Computed values

Calculations on the aqueous cleavage of the Si-O bond of Si(OH)2-O in the ring Si(OH)2O(SiH2O)4 (a cluster model of SiO2) by HF with HCl (3 more waters included explicitly, 1 mol dm⁻³ etchant with its components already associated, proceeds associatively) with ωB97M-V/C-PCM//B3LYP-D4 (remark: this method missed its lab check; in ωB97M-V/SMD it lies below a neighboring minimum, so is no barrier from that side) yield a Gibbs energy of the second transition state relative to the separated reactants (H transfer, 25 °C) of 39.3 kJ/mol.
With hybrid DFT (HSE06), we obtain for the complex formed by aluminum on the zirconium site and yttrium on the hafnium site in ordered Hf0.5Zr0.5O2 in Pc (polar orthorhombic phase, Hf and Zr in alternate (001) planes, charge -1, spin 1/2, about C1 symmetry, nucleus: Zr with 7 O at 2.03 to 2.31 Å, 4.67 Å from the atom with the most spin) (remark: this charge is never the stable one) a quadrupole coupling eQVzz/h of ⁹¹Zr of 24.3 MHz, a field-gradient asymmetry η of 0.84 and a net spin on the atom (in its Voronoi cell) of 0.001 electrons.